Ag3SbS4 (space group Pmn21)
functional: the study of doping limits (r²SCAN, against HSE06's band edges)
n-type doping limit below the CBM: -0.06 eV
p-type pinning energy relative to the VBM: 0.04 eV

AlP (space group P6_3cm)
functional: r²SCAN
magnetic moment: 0.00 μ_B/atom

MnTi2N3 (space group P-3m1), neutral N vacancy
functional: r²SCAN
M_tot(with vacancy) − M_tot(pristine): 0.37 Bohr magnetons

CsTaWO5F2 (space group P1)
functional: r²SCAN+rVV10
volume per atom: 15.7 Å3/atom

Sc2Hf5Nb3C10 (space group P21/m), (201) surface
functional: r²SCAN
E_vac − EF: 3.88 eV

MgPt2Al2 (space group P-3m1), (10-10) surface
functional: r²SCAN
E_surf: 1.31 J/m²

NaLa4Y22N26 (space group P4/mmm), spin-paired calculation
functional: r²SCAN
density ρ: 5.53 g/cm³
E_coh per atom: 6.19 eV per atom
density of states at the Fermi level: 0.049 per eV per atom

Na4Li3Ba8AgTe8F8 (space group P-42m)
functional: r²SCAN+rVV10
G: 21 GPa
Young's modulus E: 54 GPa